DFT results

Calculations on MgZr₃O [Pm3̄m] with DFT (LDA) yield a bulk modulus K of 135 GPa. With HSE06+D3(BJ), we obtain for TeAsBr [P3m1] a bulk modulus K of 35 GPa. Calculations on KHSe [R3m] with DFT-PBEsol yield a bulk modulus K of 17 GPa. With PET-OMat-S (machine-learned potential), we obtain for In₄Ga₃AlSb₈ [P4̄m2] a bulk modulus K of 40 GPa. Calculations on Na₂TlBiI₄Br₂ [P1] with PET-OMat-S (machine-learned potential) yield a bulk modulus K of 12 GPa. With PET-MAD-S 1.6 (machine-learned potential), we obtain for Sc₂Ru₃Sn [Cmmm] a bulk modulus K of 148 GPa. Calculations on PbNb2GaSb2 [P-4m2] with DFT-HSE06 yield a bulk modulus K of 124 GPa. Calculations on Ti₃NbMoAl₃ [P4mm] with SevenNet-l3i5 (machine-learned potential) (remark: doubtful: it relaxed to a cell whose proportions differ from the given one's by over 8%) yield a bulk modulus K of 134 GPa. Calculations on B4P2AsSb [Pmm2] with DFT-PBEsol yield a bulk modulus K of 143 GPa. Calculations on Sc₈Zr₂MgZn [I4/mmm] with DFT-PBEsol yield a bulk modulus K of 64 GPa. Calculations on MgTaIr₂ [I4/mmm] with PET-OMat-S (machine-learned potential) yield a bulk modulus K of 219 GPa. Calculations on TiCu₄Al [Cmmm] with HSEsol yield a bulk modulus K of 153 GPa. Calculations on La2Y2Ge2O [I4/mmm] with DFT-PBEsol yield a bulk modulus K of 81 GPa. Calculations on HfTaGaC [P3̄m1] with DFT-PBEsol yield a bulk modulus K of 176 GPa. Calculations on CrNi5 [P4/mmm] with MACE-MPA-0 (machine-learned potential) yield a bulk modulus K of 212 GPa. Calculations on Sr₂TiGeO₆ [Fm3̄m] with DFT (LDA) yield a bulk modulus K of 206 GPa. With DFT-PBEsol, we obtain for ZnSnSbBi [R3m] a bulk modulus K of 42 GPa. With DFT-HSE06, we obtain for MnAlSi [I4mm] a bulk modulus K of 194 GPa. Calculations on Hf₂ZrVN₄ [Pmmm] with SevenNet-l3i5 (machine-learned potential) yield a bulk modulus K of 250 GPa. With DFT-HSE06, we obtain for Ba₂Au [P3̄m1] a bulk modulus K of 11 GPa. Calculations on VNi [P4/mmm] with PET-OMat-S (machine-learned potential) yield a bulk modulus K of 193 GPa. Calculations on ZrIr₂Zn [P4/mmm] with DFT-HSE06 yield a bulk modulus K of 221 GPa. With Stillinger-Weber (force field), we obtain for Cd₂HgZnTe₄ [P4̄m2] a bulk modulus K of 45 GPa. Calculations on La2Pd2GaAs [P-6m2] with DFT-PBEsol yield a bulk modulus K of 91 GPa. With DFT-PBEsol, we obtain for Ba₂TiMn₃As₄O₂ [Fmmm] (remark: not the ground state) a bulk modulus K of 75 GPa. Calculations on In4Sn2SeS [I-4] with DFT-PBEsol yield a bulk modulus K of 41 GPa. With GFN1-xTB (tight binding), we obtain for Al₂PAs [I4̄2d] a bulk modulus K of 69 GPa. With DFT-PBEsol, we obtain for ZnGePAs [R3m] a bulk modulus K of 70 GPa. Calculations on Cs2RbBi3Te2SSe3 [P1] with PET-OMat-S (machine-learned potential) yield a bulk modulus K of 27 GPa. Calculations on MgCd₄Se₄S [P1] with DFT-PBEsol yield a bulk modulus K of 53 GPa. Calculations on Mg3CdHg2Se2Te4 [P1] with DFT-PBEsol (remark: doubtful: it relaxed to a cell whose proportions differ from the given one's by over 8%) yield a bulk modulus K of 41 GPa. Calculations on Au₂ZnIn₂Se₄S [Cm] with DFT-r2SCAN (remark: doubtful: this method may have relaxed the cell to another structure than the given one) yield a bulk modulus K of 45 GPa.